When a substitutional P impurity at the O site in alpha-quartz germanium oxide is calculated with DD-RSH-CAM (remark: an unsure finite-size correction; the host's gap may be too wide; this method missed its lab check), the (+5/+3) level relative to the valence band maximum is 3.10 eV and the (+5/+3) level's depth below the conduction band minimum is 5.56 eV. When a substitutional In impurity at the Al site in magnesium aluminum oxide spinel is calculated with G₀W₀@r²SCAN + r²SCAN relaxation energies (remark: may be too deep; the host's gap may be too narrow; not converged with the cell's size; not checked against measurements), the (0/-2) level relative to the valence band maximum is 7.68 eV. When N replacing one Se atom in isolated 1L puckered GeSe is calculated with r²SCAN+rVV10 + spin-orbit coupling (remark: such values missed their lab check), the (+1/0) level relative to the valence band maximum is -0.34 eV, the donor ionization energy (+1/0) is 1.90 eV, the (+1/0) charge transition level relative to the vacuum level is -5.31 eV, the acceptor ionization energy (0/-1) is 0.41 eV, the (0/-1) level's depth below the conduction band minimum is 1.16 eV and the (0/-1) charge transition level relative to the vacuum level is -4.56 eV. We ran r2SCAN meta-GGA on N on O's site next to a vacancy of O in HfZrO4 (space group Pc) (an ordered alloy, in its lowest form at each charge) (remark: its two charges lie on unlike sites or axes; not checked against measurements) and found that its (+1/0) level relative to the valence band maximum is 3.21 eV, its pressure derivative of the (+1/0) level position above the valence-band maximum is -8 meV/GPa and its pressure coefficient of the energy separation from the (+1/0) level up to the CBM is 21 meV/GPa. We ran dielectric-dependent range-separated hybrid r²SCAN on CH on S's site in free-standing monolayer 2H-MoS2 (remark: depends on the cell's size; a charge is only barely stable; such values missed their lab check) and found that its (+1/0) level relative to the valence band maximum is 0.09 eV, its donor ionization energy (+1/0) is 2.66 eV and its (+1/0) charge transition level relative to the vacuum level is -6.57 eV. We ran HSE06 hybrid DFT on S on O's site in monoclinic ZrO2 (space group P21/c) (on the O site with 3 Zr neighbours at a mean 2.09 Å, net spin 0 μB at charge +2 and 1 μB at charge +1) (remark: it has rearranged away from the named sites; one charge is never the lowest (negative U)) and found that its (+2/+1) level relative to the valence band maximum is 2.74 eV and its (+2/+1) level's depth below the conduction band minimum is 2.55 eV. When a substitutional Re impurity at the C site in 3C-silicon carbide (space group F-43m) is calculated with G₀W₀@r²SCAN + r²SCAN relaxation energies (remark: spin-orbit coupling matters here, and is left out; less sure for a partly filled d or f shell; an unsure finite-size correction; not converged with the cell's size; not checked against measurements), the (+3/+2) level relative to the valence band maximum is 0.31 eV. We ran HSE06 hybrid DFT on one N atom replacing one O atom in amorphous In-Ga-Zn oxide (In:Ga:Zn atomic ratio 1:2:1) (at an O site originally bonded to Zn at 1.93 Å, Zn at 1.94 Å, Zn at 2.01 Å, Ga at 2.02 Å) (remark: a learned potential made the glass; not checked against measurements, and a related check on crystals missed; one site in one model) and found that its (+1/-1) level relative to the valence band maximum is 1.68 eV.